First-principles data

| compound | symmetry | case | functional | remark | result |
|---|---|---|---|---|---|
| cubic La₂O₃ | #206 | Al substituting for La, 24d site, 6-fold O coordination, mean distance 2.45 Å | G0W0@r2SCAN + r2SCAN relaxation energies | r2SCAN misplaces the host's 4f levels; a charge may not be stable; the host's gap may be too narrow; not converged with the cell's size; not checked against measurements | ε(-2/-1) − E_v 5.09 eV |
| CH₃CH₂CH₂CH(a) → CH₃CH₂CH₂C(a) + H(a) on RuAl(110)-Al/Ru | - | - | harmonic transition-state theory on r2SCAN+rVV10//rev-vdW-DF2 | the same calculation in rev-vdW-DF2 missed its lab check on barriers; no saddle was found on the path; the slab's lower magnetic state isn't used | log10(k_f/s⁻¹) at 200 °C 11.5; log10(k_f/s⁻¹) at 300 °C 12.0; log10(k_f/s⁻¹) at 400 °C 12.3; log₁₀(k_−1/s⁻¹), reverse step, per site with θ = 1 for each reacting adsorbate, T = 300 °C 3.1 |
| a-GaZnO (Ga:Zn = 1:1) | - | O atom (bonded to 2 Ga and 1 Zn; 2.72 Å from the defect) at an O vacancy holding one H (charge -1; as H on metal; the missing O was bonded to 2 Ga and 2 Zn; nearest metals Ga at 1.1 Å, Ga at 1.7 Å, Zn at 2.3 Å, Zn at 2.4 Å and Zn at 3.5 Å) | DFT-r2SCAN | not checked against measurements; a learned potential made the glass; metals trap two of the electrons; without the cell's charged background, about 0.2 eV higher per unit of positive charge; with the core hole its sign may differ | initial-state contribution to the O 1s binding energy shift from the average over O atoms in the defect-free film -0.24 eV; ΔE_B(O 1s, initial state) with respect to the same site in the defect-free cell -0.39 eV |
| gas-phase abstraction Rh(EtCp)(chd) + F → Rh(cyclo[C(CHCH3)CHCHCHCH])(chd) + HF | - | chd: 1,3-cyclohexadiene | transition-state theory with Eckart tunneling on PW6B95-D3(BJ)//ωB97X-D3(BJ) | not checked against measurements; in ωB97M-V at 300 °C it's limited by collisions, so only an upper bound; overstated, as the saddle lies below the reactants | decadic logarithm of the reaction rate constant in cm³ per molecule per second at 100 °C in the high-pressure limit -9.3; decadic logarithm of the reaction rate constant in cm³ per molecule per second at 200 °C in the high-pressure limit -9.2; decadic logarithm of the reaction rate constant in cm³ per molecule per second at 300 °C in the high-pressure limit -9.2; decadic logarithm of the reaction rate constant in cm³ per molecule per second at 400 °C in the high-pressure limit -9.2 |
| Zn₀.₆₇Mg₀.₃₃O (wurtzite), Ce content 2.08% of cation sites, compensating cation vacancies 2.08% of cation sites | - | σ = 0, Zn₃₀Mg₁₆CeO₄₈ SQS (one configuration), lowest path found for P reversal of 48 f.u., no constraint on the path | DFT (LDA) | not checked against measurements; its saddle is one of uniform reversal | activation barrier for ferroelectric switching 52.7 meV per formula unit |
| zinc-blende AlP | F-43m | Cl on P's site, charge +2 | HSE06 (partly with r2SCAN force constants) + T-matrix | not checked against measurements; the defect's scattering is probably a little low; a charged defect's resonance can depend on the cell's size | lowest phonon resonance frequency (sharp or broad resonance) in the scattering phase shifts 2.5 THz |
| a-Sn-Zn-O (Sn:Zn = 1:2) containing an H_i defect | - | 154-atom supercell, sample 1 | DFT-r2SCAN | a learned potential made the glass; not checked against measurements | average relative energy across all O sites, with the most stable configuration found as zero, charge +1 0.99 eV; spread (standard deviation) of the site energies over all O sites, charge state +1 0.39 eV |
| amorphous In-Ga oxide (In:Ga = 1:1) | - | H atom (of a hydroxyl; nearest O at 0.976 and 2.20 Å; its O has In at 2.16 Å (which has 5 O), In at 2.36 Å (6 O)) at interstitial H (charge +1; as a hydroxyl; nearest metals In at 2.6 Å, In at 2.6 Å, In at 3.0 Å, In at 3.4 Å and In at 3.4 Å) | HSE06 on r2SCAN geometries | such values missed their lab check, which had only other elements; a learned potential made the glass | quadrupolar coupling C_Q(²H) 0.272 MHz; EFG tensor asymmetry 0.06 |
| α-Al₂O₃ | - | Pt substituting for Al, total magnetic moment 1 μB for q = -4 and 0 μB for q = -5 | DFT-r2SCAN | it has rearranged away from the named sites; one charge is never the lowest (negative U); the same atoms are lower as another defect; an unsure charge correction; such values missed their lab check | E(q = -4, R_eq of q = -5) − E(q = -4, R_eq of q = -4) 1.86 eV; E(q = -5, R_eq of q = -4) − E(q = -5, R_eq of q = -5) 2.20 eV |
| reaction Ti(CH3CH(CH3)O)4* → Ti(CH3CH(CH3)O)3* + CH3CH(CH3)O* on Si/Ti-terminated C54-TiSi2(131) (axes a < b < c) | - | - | RPBE//rev-vdW-DF2 | the barrier may be too low, as DFT didn't follow the whole path | E_a from the adsorbed reactant 0.02 eV; transition-state energy relative to the gas-phase reactant -1.03 eV |
| Cu(111) surface, bare before 9.1 Cl per nm² were added | - | one impact of a neutral 15 eV Ar atom, polar angle 0°, aim offset 0.1 Å from the middle of the largest open gap between the top atoms, incoming line 0.09 Å from Cu (0.5 Å below top) and 1.39 Å from Cu (2.5 Å below top), 0 K substrate, at the moment the projectile feels the largest force | r2SCAN+rVV10 on r2SCAN geometries | not checked against measurements; one trajectory, not a mean | potential energy relative to the slab at rest and the projectile at infinity 10.00 eV |
| Rh | #225 | Ru solute atom at the (111) surface, unreconstructed (332) vicinal face, close-packed B ledges with triangular microfacets, 12.3 Å terraces, Ru(ad) in an hcp hollow on the terrace, one per 8.0 Å of ledge | RPBE on rescaled PBEsol geometries | relaxed with another moment than this method's | magnetic moment on the Ru atom 1.1 Bohr magnetons |
| α-quartz SiO₂ | - | defect pair of Zr substituting for Si and As substituting for Si, total magnetic moment 0 μB for q = +1 and 1 μB for q = 0 | DFT-HSE06 | one charge is never the lowest (negative U) | mass-weighted atomic displacement between the relaxed +1 and 0 charge states 7.46 amu^½ Å; peak atomic displacement for the +1/0 charge-state pair 0.74 angstrom |
| rhombohedral YOF | - | interstitial Ni | DFT-HSE06 | a lower state may be missing; a charge may not be stable; the carriers may be the host's own; this method missed its lab check | upper limit of the stable charge-state range 4 e |
| Ge(100)-(2×1), with one OH and one H on each dimer, and every OH on the same side of the row | - | band of the umbrella of CH3 bonded to Si (3 modes per cell) at the reacting site after the step O-H* + SiMe3(NMe2) → O-SiMe3* + HNMe2, 1.3 nm² cell | r2SCAN+rVV10 | not checked against measurements; the product may have lower forms | IR intensity per cell from the dynamic dipole normal to the surface 20 km/mol |
| clean β-Si₃N₄(0001) surface | - | C atom (bonded to 3 H and C; 1.9 Å above the adsorbate-free surface's top heavy atom; one of 2 alike) of intact adsorbed SiH3(NiPr2), adsorbate coverage of 0.67 per nm² | HSE06 ΔSCF on r2SCAN+rVV10 geometries | its lab check passed, but had no case like this; the surface is metastable, as it has a lower form; at best metastable, as a reacted form is lower | E_B(C 1s) (adsorbate-free surface E_vac = 0, calibrated to one experimental line) 291.01 eV |
| amorphous In-Ga-Zn-O (In:Ga:Zn = 2:3:1) | - | Ga atom (bonded to 5 O at 1.83 to 2.08 Å), defect-free, melt-quenched sample 6 | HSE06 on r2SCAN geometries | such values missed their lab check; a learned potential made the glass | nuclear quadrupole coupling constant C_Q of ⁷¹Ga -27.3 MHz |
| gaseous Mo(C6H6)(CO) | - | name: (benzene)(carbonyl)molybdenum | binary-encounter-Bethe (BEB) theory on G0W0 levels//ωB97X-D3(BJ) | not checked against measurements | maximum of the total ionization cross section σ_ion(E) for electron collisions 25.9 Å²; electron impact energy at maximum σ_ion 69 eV |
| Ta atom dissolved interstitially in amorphous Ni₅₀Ta₅₀ | - | largest-void insertion with ionic relaxation, mean of the per-site values | RPBE on r2SCAN geometries | not checked against measurements; a learned potential made the glass; some hops don't start from their lowest state | solution energy at the transition state of the lowest-barrier hop (bulk Ta reference) 2.20 eV |
| Zr₂Al₂O₇ (amorphous) | - | one H2 molecule | r2SCAN+rVV10 | not checked against measurements; a learned potential made the glass; for the intact gas, which may also react with the glass | median lowest-site insertion energy E_ins (5 cells, free-gas reference, negative = bound) 0.12 eV; dissolution energy at the most favorable site including zero-point energy (referenced to the free gas, negative for binding, median across 5 cells) 0.31 eV |
| the reactant complex of the gas-phase ligand exchange TaCp(CO)4 + AlCl3 → TaCl(CO)4 + AlCpCl2 | - | singlet | ωB97X-D3(BJ) | - | entropy relative to the separated reactants at 298 K and 1 bar -177.9 J/(mol K); length of the extra oxygen-aluminum bond connecting the two reaction partners 1.93 angstrom; Mayer bond order of the extra oxygen–aluminum bond connecting the two reactant fragments 0.56; q_Hirshfeld (first reactant fragment) 0.30 e |
| the first transition state in the aqueous cleavage of the Si-Si bond of SiH2(OH)-SiH3 (a cluster model of silicon) by water (helped by NH3) | - | 3 further explicit waters, etchant at 1 mol/L, associative path; at this point: Si-O forms and H transfer | ωB97M-V/SMD//B3LYP-D4 | - | Si-Si WBO (bond to leaving group) 0.94; IAO net charge q(Si) of the central atom 0.87 e; leaving Si atom charge (IAO) 0.28 e; Wiberg bond index of the forming Si–O bond 0.41 |
| a-InGaO (In:Ga = 2:1) | - | O atom (bonded to 4 In; 2.52 Å from the defect) at interstitial H (charge -1; as H on metal; nearest metals Ga at 1.6 Å, In at 2.1 Å, In at 2.6 Å, In at 3.2 Å and In at 3.5 Å) | DFT-r2SCAN | not checked against measurements; a learned potential made the glass; usually not the lowest form at this charge; without the cell's charged background, about 0.2 eV higher per unit of positive charge; with the core hole its sign may differ | initial-state contribution to the O 1s binding energy shift from the average over O atoms in the defect-free film -0.33 eV; ΔE_B(O 1s, initial state) with respect to the same site in the defect-free cell -0.12 eV |
| an extra C atom in amorphous W2N | - | mean over cells, without zero-point energy | RPBE on rescaled r2SCAN geometries | not checked against measurements; the glass itself settled at a site, which makes this unsure; a most stable site has a host atom moved to another place, and a lower one may have been missed; a learned potential made the glass | E_sol per atom at the most stable site, diamond reference -0.93 eV |